DFT results

Compound	Case	Theory	Remark	Result
Al/Co-terminated CoAl(110) with one Al atom 2.1 Å below the surface replaced by Sn	-	BEEF-vdW on rescaled rev-vdW-DF2 geometries	the same calculation in rev-vdW-DF2 missed its lab check on pure metals	substitution energy referenced to solid α-Sn and solid Al 1.80 eV; ΔE_seg (this site minus the equivalent site at 4.1 Å depth) -0.20 eV
Pt in place of one Ni atom 0.5 Å below the Ni/Si-terminated NiSi(111) surface	axes b < a < c	rev-vdW-DF2	this method missed its lab check on pure metals	formation energy of substitutional Pt on the Ni site, referenced to solid Pt and ferromagnetic solid Ni -0.49 eV; ΔE_seg (this site minus the equivalent site at 4.0 Å depth) -0.33 eV
substitutional Hf at a site 4.3 Å below the Rh(111) surface	-	RPBE on rescaled rev-vdW-DF2 geometries	the same calculation in rev-vdW-DF2 missed its lab check on pure metals	E_sub (Hf replacing Rh, solid Hf and Rh as references) -2.36 eV
substitutional Mg atom in the top layer of Cu(110)	-	r2SCAN+rVV10 on rescaled rev-vdW-DF2 geometries	the same calculation in rev-vdW-DF2 missed its lab check on pure metals	E_sub (Mg replacing Cu, solid Mg and Cu as references) -0.82 eV; ΔE_seg (this site minus the equivalent site at 3.7 Å depth) -0.91 eV
RuAl(100) slab with one P atom substituted at the Ru site 1.3 Å below its Al-terminated surface	-	BEEF-vdW on rescaled rev-vdW-DF2 geometries	the same calculation in rev-vdW-DF2 missed its lab check on pure metals; run without spin, though it may be magnetic; metastable, as the impurity lies over 1 eV lower away from the site	ΔE for host + PH3(g) → host with P in place of one Ru + 3/2 H2(g) + Ru(s) 1.47 eV; ΔE_seg (this site minus the equivalent site at 4.3 Å depth) 0.52 eV
O_Si defect 2.8 Å beneath the Si/Ti-terminated (131) surface of C54 TiSi2	oxygen atom shifts off its nominal site on relaxing, crystal axes a < b < c	BEEF-vdW on rescaled rev-vdW-DF2 geometries	the same calculation in rev-vdW-DF2 missed its lab check on pure metals	formation energy of substitutional O on the Si site relative to H2O(g) − H2(g) and Si(s) 1.63 eV; ΔE_seg (this site minus the equivalent site at 4.6 Å depth) -0.34 eV
ZrSi2(021) slab with one Cu atom substituted at the Zr site 4.6 Å below its Si-terminated surface	axes c < a < b, Cu relaxes off the site	r2SCAN+rVV10 on rescaled rev-vdW-DF2 geometries	the same calculation in rev-vdW-DF2 missed its lab check on pure metals	E_sub (Cu replacing Zr, solid Cu and Zr as references) 4.17 eV
Ir on Ta's site in amorphous Ta4N	mean over sites	r2SCAN	not checked against measurements; a learned potential made the glass	site-substitution energy against elemental bulk Ir and Ta -0.15 eV